Computed values

Q: What does r²SCAN on r²SCAN+rVV10 geometries give for a freestanding (100)-oriented ZrO2 thin film 6 cation layers thick, cut from the ferroelectric orthorhombic Pca2_1 phase (c-polar, 1×2 surface cell (51 Å²), clean faces, 1 Al_Zr + 1 F_O, both at the second cation layer) (remark: not checked against measurements)?
A: The solution energy per aluminum atom, corundum and HF in, monoclinic ZrO2 and H2O out is -0.676 eV per Al and the change in vacuum-level offset upon doping (face nearer the dopants minus far face) is 0.33 eV.

Q: What does PBEsol on r²SCAN+rVV10 geometries give for a free-standing (110) film of 6 cation layers cut from rutile (P42/mnm) SnO2 (2×1 cell, bare, doped with 2 Al for Sn and 1 O vacancy per 43 Å² cell, dopants in the outermost cation layer) (remark: not checked against measurements)?
A: The solution energy (taking up corundum and giving off rutile SnO2) is 0.780 eV per Al and the change in vacuum-level offset upon doping (face nearer the dopants minus far face) is 0.05 eV.

Task: estimate the PBEsol on r²SCAN+rVV10 geometries result for an unsupported 6-cation-layer HfO2 (111) slab cleaved from the monoclinic P21/c phase (adsorbate-free, 2 Al substituted for Hf and 1 O removed per 49 Å² cell, Al one cation layer below the outermost) (remark: not checked against measurements).
Answer: E_sol(Al) w.r.t. α-Al₂O₃ and monoclinic HfO2 1.063 eV per Al and change in vacuum-level offset upon doping (face nearer the dopants minus far face) -0.17 eV

Task: estimate the PBEsol on r²SCAN+rVV10 geometries result for a free-standing (0001) film of 7 cation layers cut from wurtzite (P63mc) GaN (2×2 cell, with 3 × (OH⁻ added on the positive face and H⁺ added on the negative face), doped with 1 Al for Ga per 35 Å² cell, dopants in the outermost cation layer at the polarization's negative face) (remark: not checked against measurements).
Answer: solution energy (taking up wurtzite AlN and giving off wurtzite GaN) 0.050 eV per Al